DFT results

DFT-r2SCAN predicts that WRu2Os [Cmcm, #63] has a modulus of rigidity (G) of 194 GPa and a Young's modulus of elasticity of 492 GPa. DFT-r2SCAN gives Cu3Mg2In3Si4S16 [P-4, #81] a bulk modulus K of 45 GPa. DFT-HSE06 predicts that KBa4Sr3Bi3Te3 [P21/m] has a calculated E_gap of 1.13 eV. DFT-r2SCAN predicts that TaAsO4 [I-4, #82] has an atomic volume of 14.8 A^3/atom. DFT-r2SCAN gives Cs2Ba4Sc20Hf2Ge6N17 [I4/mmm, #139] (remark: the magnetic order is undecided) a largest site-resolved magnetic moment of 0.07 Bohr magnetons, a magnetization of 0.02 T, an unsigned degree of spin polarisation at EF of 13 % and a min(E_non-FM) − EFM of 2 meV per magnetic atom. DFT-r2SCAN gives a (100)-oriented trirutile ZnTa2O6 surface a γ_surf of 1.10 J/m^2. r2SCAN+rVV10 gives PrC12Br2 [C2/m, #12] (remark: 4f moments left out) a net spin moment of 0.00 μ_B/atom. DFT-r2SCAN gives a (014)-oriented Mn4FeCo3 surface [Immm, #71] a γ_surf of 2.30 J/m^2. DFT-r2SCAN predicts that a (111)-oriented B33 ZrAl surface has a γ_surf of 1.73 J/m^2. RPBE predicts that a (100)-oriented FeCoSi2 surface [P21, #4] has a non-dissociative H2 adsorption energy with the RPBE functional of -0.51 eV. r2SCAN+rVV10 gives Sn3As2Te2S4 [R-3m, #166] a net spin moment of 0.00 μ_B/atom. DFT-HSE06 gives NaLiMgSiTe4 [P21/c] an atomic volume of 33.0 A^3/atom.